Calculated properties

At the r2SCAN+rVV10 shifted to the HSE06 gap level, C7H5N5 in P21/m shows an index of refraction along b at a wavelength of 589 nm of 1.51, a principal refractive index at 589 nm (39° from a) of 1.89 and a n (λ = 589 nm, E at 45° to c) of 2.23.

At the r2SCAN+rVV10 shifted to the HSE06 gap level, KLi2Br3 in Immm shows a refractive index n along [100] at λ = 589 nm of 1.73, an index of refraction along b at a wavelength of 589 nm of 1.75 and a refractive index along the c axis at 589 nm of 1.74.

At the r2SCAN+U shifted to the HSE06 gap level, manganese(IV) sulfate (Mn(SO4)2) in R3 shows a n_⊥c (λ = 589 nm) of 2.60 and a refractive index along the c axis at 589 nm of 2.64.

At the r2SCAN+rVV10 shifted to the HSE06 gap level, C4H10Cl2N2NiO2 in P21/c shows a n (λ = 589 nm, E at 25° to c) of 1.53, a principal refractive index at 589 nm (32° from a) of 1.63 and an index of refraction along b at a wavelength of 589 nm of 1.65.